Task: estimate the LAK on r²SCAN geometries result for an O atom (bonded to 1 Ga and 2 Zn at 1.80 to 1.97 Å) in a-InGaZnO4 at a low density of 4.75 g/cm³ (pristine structure from quench run 1) (remark: such values missed their lab check; a learned potential made the glass).
Answer: ¹⁷O quadrupole coupling constant (C_Q) -4.94 MHz